Task: estimate the r2SCAN meta-GGA result for InSc3N4 (C2/m) (C2/m order with 46% unlike pairs).
Answer: energy relative to the C2/m order with 42% unlike pairs 7.106 meV/atom

Q: What does PW91 give for WTa3C4 (C2/m) (C2/m order with 46% unlike pairs) (remark: doubtful: it includes the strain energy of another functional's geometry)?
A: The energy relative to the C2/m order with 42% unlike pairs is -2.306 meV/atom.

Task: estimate the DFT (PBEsol) result for ZnMg3O4 (C2/c).
Answer: energy relative to the C2/m order with 42% unlike pairs -0.007 meV/atom

Q: What does MACE-MPA-0+D3(BJ) (machine-learned potential) give for InY3N4 (C2/m) (C2/m order with 46% unlike pairs)?
A: The energy relative to the C2/m order with 42% unlike pairs is 5.104 meV/atom.